Calculations on AlInCu2Se2S2 in P1 with DFT (r2SCAN) yield a largest longitudinal piezoelectric stress constant of 0.28 C m⁻², a longitudinal piezoelectric d constant maximised over direction of 3.1 pC/N, a maximum shear piezoelectric coefficient d of 4.8 pC/N, a magnitude of d_h of 0.9 pC/N, a maximum longitudinal piezoelectric voltage coefficient g_33* of 33.8 mV m/N and a (k_t²)_max of 0.7 %.